Calculated properties

Crystal  Case  Functional  Remark  XPS chemical shift of Hf 4f7/2 from the substrate component [eV]
hydroxylated monoclinic HfO2(-111), with 2.3 terminal OH and 2.3 bridging OH per nm²  surface Hf atom (bonded to 6 O, and to Cl of the adsorbate; 1.5 Å below the adsorbate-free surface's top heavy atom) beside reacted HCl (split into Cl (on Hf) and H (on O)), coverage 0.76 per nm²  HSE06 ΔSCF on r2SCAN+rVV10 geometries  its lab check passed, but had no case like this; other products may be lower; less sure for a transition metal in a compound  0.09